We ran SevenNet-l3i5+D3(BJ) (machine-learned potential) on ordered Hf₀.₅Zr₀.₅S₂ in No. 164 (+1.5% isotropic strain within the (0001) plane) and found that its mean atomic volume is 22.3 Å³/atom. We ran DFT (PBE) on BiSbSe₃ in No. 71 and found that its mean atomic volume is 27.8 Å³/atom. When Hf₃N₂O₃ in No. 63 is calculated with rSCAN (remark: doubtful: the result may have an error that comes from the set-up or the analysis), the CBM effective mass is 1.29 mₑ. When YScInN3 in C2/m is calculated with DFT (r2SCAN), the hole conductivity effective mass (directional harmonic mean) is 0.533 mₑ. When ordered Si₀.₅Ge₂.₅N₄ in No. 6 is calculated with PET-OMat-S (machine-learned potential), the lowest Γ-point phonon frequency excluding acoustic modes (imaginary reported as negative) is 113.3 cm-1. When NbRu3O8 in R-3 is calculated with MACE-MPA-0 (machine-learned potential), the stiffness matrix element C44 is 113.7 GPa. When PbGe₄ (lead germanide) in No. 119 (+3.6% biaxial strain parallel to (001), zero out-of-plane strain) is calculated with SevenNet-l3i5 (machine-learned potential), the elastic strain energy is 22.28 meV per atom and the average in-plane stress (tensile positive) is 3.328 GPa. We ran PET-MAD-S 1.6 (machine-learned potential) on MgPbSSe in No. 25 and found that its mean atomic volume is 26.1 Å³/atom. We ran PBE+U on RbFeTa2O7 in Pmc21 and found that its formation enthalpy is -2.77 eV/atom. When MgZn in P63/mmc (+2.4% uniaxial strain along [0001]) is calculated with DFT (PBE), the lattice constant a is 5.271 Å, the c is 9.199 Å, the calculated density is 4.038 g cm⁻³, the mean NN distance is 2.783 Å, the distance from zinc to the closest atom in its first coordination shell is 2.568 Å and the d_max from Zn to its first coordination shell is 2.779 Å. When MgCd₂ZnS₄ (magnesium cadmium zinc sulfide) in No. 6 is calculated with DFT (PBEsol), the lowest Γ-point phonon frequency excluding acoustic modes (imaginary reported as negative) is 41.92 cm-1, the relative permittivity εr (electronic contribution, averaged over directions) is 5.567 and the direction-averaged n(0) is 2.360. We ran MACE-MPA-0 (machine-learned potential) on La₃InC (lanthanum indium carbide) in No. 221 and found that its compression modulus is 51 GPa. When Li2TiMoO6 in R3 is calculated with DFT (PBE), the calculated density is 4.065 g cm⁻³, the mean NN distance is 1.870 Å, the lattice constant a is 5.108 Å, the c is 13.76 Å and the Ti-site bond length averaged over the 6 nearest neighbours is 2.017 Å. When Al₂InGaO₆ (aluminum indium gallium oxide) in No. 146 is calculated with DFT (PBE) (remark: doubtful: it includes the strain energy of another functional's geometry), the formation enthalpy is -2.25 eV/atom. When W3MoTe8 in Pm (-3% uniaxial strain along [100], other dimensions held) is calculated with PBE+D3(BJ), the D(E) averaged from about 0.4 eV below to about 0.4 eV above EF is 0.286 states/eV per atom, the elastic strain energy is 12.52 meV per atom and the uniaxial stress (tension positive) is -5.332 GPa. We ran MACE-MPA-0 (machine-learned potential) on ordered In₀.₅Ga₀.₅P in No. 156 and found that its lowest Γ-point phonon frequency excluding acoustic modes (imaginary reported as negative) is 48.51 cm-1.